DFT results

As2S3, sheet, +1% uniaxial strain in its plane, at right angles to a shortest lattice vector / PET-MAD-S 1.6 (machine-learned potential) (remark: doubtful: it relaxed to a cell whose proportions differ from the given one's by over 8%) / energy difference ΔE with respect to the unstrained lattice: 0.413 meV atom⁻¹ / 2D uniaxial stress σ (positive in tension): 0.229 N/m
tetragonal ordered NaTa0.5Nb0.5O3 (space group P4/mmm, no. 123) / RPBE (remark: doubtful) / hole conductivity effective mass (directional harmonic mean): 1.683 m₀